Within r²SCAN, tetragonal CaRhGa (space group P4/nmm) is found to have a field gradient Vzz (Ga) of 0.10 ×10²¹ V/m², a field gradient's asymmetry (Ga) of 0.00, a quadrupole coupling size (Ga) of 0.400 MHz and a highest NQR line (Ga) of 0.200 MHz.

Within r²SCAN, tetragonal YPd3B (space group P4mm) is found to have an electrons per atom (filled shells, Y 4d) of 1.8, a band centre from the Fermi level (filled shells, Y 4d) of -3.29 eV, an electrons per atom (filled shells, Pd 4d) of 9.2, a band centre from the Fermi level (filled shells, Pd 4d) of -3.87 eV, an electrons per atom (filled shells, B 2p) of 2.5 and a band centre from the Fermi level (filled shells, B 2p) of -4.12 eV.

Sc4AlN3 (space group P63/mmc) was studied in r²SCAN, where its mean interband ε2 from 800 to 2500 nm equals 17.

Within r²SCAN, orthorhombic Sc6Ga5Al (space group Immm) is found to have an interband ε2 (3 eV) of 16 and an interband ε2 (5 eV) of 8.1.

ScRh3Ga2 (space group Cmmm) was studied in r²SCAN, where its resistivity times mean free path along worst axis equals 32.9 ×10⁻¹⁶ Ω m².

monoclinic K2MnNp2Se6 (space group C2/m) was studied in r²SCAN+rVV10, where its nearest neighbours (Mn–Se) equals 2.76 Å, its nearest neighbours (Np–Se) equals 2.83 Å and its nearest neighbours (K–Se) equals 3.28 Å.

triclinic C18H11IN2O (space group P-1) was studied in r²SCAN+rVV10, where its distance to the next valence band equals 0.04 eV.

Within r²SCAN+U shifted to the HSE06 gap, FrNiPdF5 (space group Imma) is found to have a refractive index at 589 nm (along a) of 1.64, a refractive index at 589 nm (along b) of 1.69 and a refractive index at 589 nm (along c) of 1.70.